Computed values

At the r2SCAN level, In substituting for Zn in BaZn2O3 (Immm) (5.56% In) shows a unit cell dimension a of 3.540 angstrom, a b lattice parameter of 4.328 angstrom, a length of lattice vector c of 10.58 angstrom, an average of the 5 shortest interatomic distances from the doping site of 2.137 angstrom and a ΔV/V (per-atom volumes) of 1.786 %.
According to r2SCAN, lead replacing thallium (Pb_{Tl}) in cubic Tl2ReCl6 (Fm-3m) (1 in 8) (remark: not the ground state) has a unit cell dimension a of 9.819 angstrom.
According to HSE06, orthorhombic Mg2PbSnSe4 (Pmm2) has a unit cell dimension a of 4.035 angstrom, a b lattice parameter of 5.902 angstrom and a length of lattice vector c of 8.299 angstrom.
According to HSE06, rhombohedral ordered BaS0.25Se0.75 (R-3m) has a unit cell dimension a of 4.650 angstrom, a length of lattice vector c of 45.59 angstrom, a density of 4.774 g/cm^3, an average nearest-neighbour interatomic distance of 3.280 angstrom and a closest atom–atom distance of 3.236 angstrom.
According to r2SCAN, tetragonal Nb14WFe (P4/mmm) has a unit cell dimension a of 6.502 angstrom and a length of lattice vector c of 6.545 angstrom.
According to r2SCAN, orthorhombic Zr3NiO (Cmcm) has a unit cell dimension a of 3.335 angstrom, a b lattice parameter of 10.95 angstrom, a length of lattice vector c of 8.789 angstrom, a density of 7.212 g/cm^3, an average nearest-neighbour interatomic distance of 2.366 angstrom and an average nearest-neighbor distance around Ni (CN = 6) of 2.653 angstrom.
According to PBEsol, a film, in (110) orientation, of NiCu4 (about 8 Å thick ({210} on the underlying cubic axes)) has a unit cell dimension a of 3.550 angstrom, a b lattice parameter of 7.900 angstrom, an average nearest-neighbour interatomic distance of 2.431 angstrom and a thickness between the outermost atoms of 6.867 angstrom.
At the r2SCAN level, triclinic Ga5InSb4As2 (P1) shows a unit cell dimension a of 4.279 angstrom, a b lattice parameter of 8.561 angstrom, a length of lattice vector c of 9.558 angstrom, a density of 5.499 g/cm^3, an average nearest-neighbour interatomic distance of 2.561 angstrom and an average nearest-neighbor distance around In (CN = 4) of 2.738 angstrom.
At the r2SCAN level, silver replacing copper (Ag_{Cu}) (6-fold site) in rhombohedral Cu4GaP10 (R3m) (1 in 8) shows a unit cell dimension a of 7.096 angstrom, a length of lattice vector c of 17.67 angstrom, an average of the 6 shortest interatomic distances from the doping site of 2.608 angstrom and a ΔV/V (per-atom volumes) of 1.726 %.
According to r2SCAN, tetragonal CsK4CuO2Se (P4/mmm) has a unit cell dimension a of 5.303 angstrom and a length of lattice vector c of 9.312 angstrom.
At the HSE06 level, monoclinic Pb3S2Br2 (C2/m) shows a unit cell dimension a of 14.02 angstrom, a b lattice parameter of 4.237 angstrom, a length of lattice vector c of 8.165 angstrom, a density of 5.911 g/cm^3, an average nearest-neighbour interatomic distance of 2.858 angstrom and a conventional-cell β of 101.6 °.
At the r2SCAN level, tantalum replacing niobium (Ta_{Nb}) (5-fold site) in orthorhombic Hf2Nb2CN2 (Imm2) (10% Ta) shows a unit cell dimension a of 4.476 angstrom, a b lattice parameter of 4.481 angstrom, a length of lattice vector c of 8.963 angstrom, an average of the 5 shortest interatomic distances from the doping site of 2.202 angstrom and a ΔV/V (per-atom volumes) of -0.080 %.
At the r2SCAN+D3(BJ) level, selenium replacing sulfur (Se_{S}) (site 1 of 4) in monoclinic ordered W0.5Mo0.5S2 (Cm) (1 in 24) shows a unit cell dimension a of 12.52 angstrom, a b lattice parameter of 3.177 angstrom, a length of lattice vector c of 5.502 angstrom, an average of the 3 shortest interatomic distances from the doping site of 2.524 angstrom and a ΔV/V (per-atom volumes) of 0.690 %.
According to r2SCAN, hafnium replacing titanium (Hf_{Ti}) in monoclinic TiNb5 (C2/m) (1 in 4) has a unit cell dimension a of 4.673 angstrom, a b lattice parameter of 13.98 angstrom, a length of lattice vector c of 3.317 angstrom, an average of the 8 shortest interatomic distances from the doping site of 2.935 angstrom and a ΔV/V (per-atom volumes) of 1.158 %.
According to r2SCAN, orthorhombic PdGeS (Pca2_1) has a unit cell dimension a of 5.909 angstrom, a b lattice parameter of 5.969 angstrom and a length of lattice vector c of 5.872 angstrom.
At the r2SCAN level, S substituting for Si in β-MoSi2 (P6222) (1 in 18) shows a unit cell dimension a of 4.593 angstrom, a length of lattice vector c of 6.605 angstrom, an average of the 10 shortest interatomic distances from the doping site of 2.646 angstrom and a ΔV/V (per-atom volumes) of 0.854 %.
At the r2SCAN level, tantalum replacing titanium (Ta_{Ti}) (next to 2 Au, 6 Ga and 4 Ti) in orthorhombic Ti6AuGa5 (Immm) (1 in 18) shows a unit cell dimension a of 3.969 angstrom, a b lattice parameter of 7.969 angstrom, a length of lattice vector c of 11.89 angstrom, an average of the 12 shortest interatomic distances from the doping site of 2.820 angstrom and a ΔV/V (per-atom volumes) of 0.209 %.
According to r2SCAN, cadmium replacing indium (Cd_{In}) in tetragonal Rh2InSi (P4/mmm) (1 in 8) has a unit cell dimension a of 2.894 angstrom, a length of lattice vector c of 6.987 angstrom, an average of the 12 shortest interatomic distances from the doping site of 2.910 angstrom and a ΔV/V (per-atom volumes) of -0.199 %.
At the r2SCAN level, Co substituting for Zr in rock-salt ZrC (Fm-3m) (1 in 16) shows a unit cell dimension a of 4.683 angstrom, an average of the 6 shortest interatomic distances from the doping site of 2.313 angstrom and a ΔV/V (per-atom volumes) of -1.798 %.
At the r2SCAN level, Hf4AuZnN2 (P-6m2) shows a unit cell dimension a of 3.234 angstrom, a length of lattice vector c of 13.86 angstrom, a density of 13.29 g/cm^3, an average nearest-neighbour interatomic distance of 2.407 angstrom and a closest atom–atom distance of 2.241 angstrom.
According to r2SCAN, Au2CuSn (R3m) has a unit cell dimension a of 4.311 angstrom and a length of lattice vector c of 14.11 angstrom.
At the PBEsol level, tetragonal TaCo3 (I4/mmm) shows a unit cell dimension a of 3.599 angstrom, a length of lattice vector c of 14.34 angstrom, a density of 12.79 g/cm^3, an average nearest-neighbour interatomic distance of 2.534 angstrom and a closest atom–atom distance of 2.530 angstrom. In experiments on TaCo3 (α, Cu3Au type, Pm-3m), the density is 12.25 g/cm³ (X-ray density, metastable phase, X-ray diffraction).
According to r2SCAN, rhombohedral WPd4 (R-3m) has a unit cell dimension a of 2.771 angstrom and a length of lattice vector c of 33.94 angstrom.
According to r2SCAN, iodine replacing tellurium (I_{Te}) (site 3 of 7) in monoclinic ordered Hg0.125Zn0.875Se0.125Te0.875 (Pm) (1 in 14) has a unit cell dimension a of 7.515 angstrom, a b lattice parameter of 4.349 angstrom, a length of lattice vector c of 14.25 angstrom, an average of the 4 shortest interatomic distances from the doping site of 2.937 angstrom and a ΔV/V (per-atom volumes) of 1.619 %.